First-principles data

compound & space group & case & theory & remark & E$_{form}$ [eV/atom] & experiment \\
\hline
Co$_5$Al$_6$ & Immm & - & HSE06 & - & -0.39 & - \\
KSbI$_4$ & C2/m & - & r²SCAN & doubtful: it includes the strain energy of another functional's geometry & -0.96 & - \\
Hf$_5$Sb$_4$ & P6$_3$/mcm & - & LDA & doubtful: it includes the strain energy of another functional's geometry & -0.53 & - \\
TlCuTiTe$_3$ & P2$_1$/m & - & mBEEF & doubtful: it includes the strain energy of another functional's geometry & -0.52 & - \\
TiCo$_2$PtSi$_5$ & P3m1 & - & PET-OMat-S (machine-learned potential) & - & -0.55 & - \\
Ba$_6$Mo$_3$O$_{14}$ & P3 & - & PBEsol & - & -2.58 & - \\
C$_{10}$H$_6$Br$_2$AuI$_4$N$_2$ & P$\bar{1}$ & - & HSE06+D3(BJ) & - & 0.03 & - \\
Ir3Co2 & I4/mmm & - & PET-OMat-S (machine-learned potential) & - & 0.03 & - \\
WNbRe$_2$Te$_8$ & Imm2 & - & rev-vdW-DF2 & - & -0.03 & - \\
Al2ZrO5 & Cmcm & - & r²SCAN & - & -3.37 & - \\
Au$_3$AgIn$_3$Sb$_2$ & C222 & - & PBEsol & - & -0.10 & - \\
AgCuF$_6$ & R$\bar{3}$ & - & SevenNet-l3i5 (machine-learned potential) & - & -1.22 & - \\
HfTiMo2Si8 & P2 & - & LDA & doubtful: it includes the strain energy of another functional's geometry & -0.54 & - \\
SrMgPt2Si2 & P-3m1 & - & OFR2 & doubtful: it includes the strain energy of another functional's geometry & -0.85 & - \\
Na$_2$TeF$_6$ & P$\bar{3}$1m & P$\bar{3}$1m atomic arrangement with 33% mixed pairs & SOGGA & doubtful: it includes the strain energy of another functional's geometry & -2.03 & - \\
SnW2S8 & P-3m1 & - & r2SCAN+D3(BJ) & - & -0.23 & - \\
Pb$_3$Mg$_3$SSe$_5$ & P3m1 & - & PET-OMat-S (machine-learned potential) & - & -0.87 & - \\
Sn$_4$Si$_7$C & P3m1 & - & PBEsol & - & 0.43 & - \\
Nb5MoSn2 & P-4m2 & - & r2SCAN+rVV10 & doubtful: it includes the strain energy of another functional's geometry & -0.23 & - \\
Nb$_3$Se$_4$ & P6$_3$/m & - & vdW-DF-cx & - & -0.91 & - \\
HgZnSeTe & P3m1 & - & r²SCAN & - & -0.39 & - \\
dicesium cerium hexachloride & #164 & - & PBEsol+D3(BJ) & - & -2.21 & Cs2CeCl6 (phase not stated): formation enthalpy = -1974.1 kJ/mol (298 K) \\
Ta5W3N6 & C2/m & - & r2SCAN+SOC & - & -0.69 & - \\
MgSc$_5$Mn$_3$Ni$_3$ & Imm2 & - & HSE06 & doubtful & -0.23 & - \\
CdHg$_3$Se$_3$Te & Amm2 & - & revTPSS & - & -0.22 & - \\
Hf$_4$BC$_3$ & Pm$\bar{3}$m & - & r²SCAN & - & -0.98 & - \\
GaAl$_2$N$_2$As & P3m1 & - & vdW-DF2 & - & -0.68 & - \\
Ti3MoGa2 & Cmmm & - & r2SCAN+SOC & - & -0.50 & - \\
V$_3$PtB$_4$ & Pmmm & - & LAK & doubtful: it includes the strain energy of another functional's geometry & -0.71 & - \\
Ge2Hg2STe3 & P4/mmm & - & r²SCAN & - & -0.03 & - \\
NbWIrCu & Pmm2 & - & HSE06 & doubtful: it includes the strain energy of another functional's geometry & -0.10 & - \\
VPtS2Te2 & P2/m & - & vdW-DF-cx & - & -0.53 & - \\